4H-carborundum, substitutional Na impurity at the C site (Na_C), 4H polytype, hexagonal C site, charge state +3, Na relaxed off-center, resembling a vacancy-interstitial pair, free-carrier scattering neglected, defect concentration 1×10²⁰ cm⁻³, directionally averaged
functional: PBEsol (partly with r2SCAN force constants) + T-matrix and Boltzmann transport
remark: the same calculation in r2SCAN missed its lab check on dopants that give free carriers; from a small supercell, whose images affect the defect strongly; rough, as a distortion around the defect is nearly unstable
κ_lat at 300 K with the defects modeled as pure mass disorder: 393 W/m·K